[DFT-PBE] CdZnSb3I(0 1 0) surface [Cc], 15.0 Å thick: ionization potential (IP) = 4.64 eV